Calculated properties

LAK on r2SCAN geometries predicts that a Zn atom (bonded to 4 O; 2.47 Å from the defect) at interstitial H (charge -1; as a hydroxyl; nearest metals Ga at 2.4 Å, Zn at 2.5 Å, Ga at 2.7 Å, In at 2.9 Å and Zn at 3.0 Å) in amorphous InGaZnO4 of low density (5.53 g/cm³) (remark: such values missed their lab check; a learned potential made the glass; metals trap two of the electrons, and in HSE06 such forms are almost never as stable as charge +1; includes a lasting rearrangement of the glass) has a ⁶⁷Zn quadrupolar coupling constant C_Q of 23.2 MHz.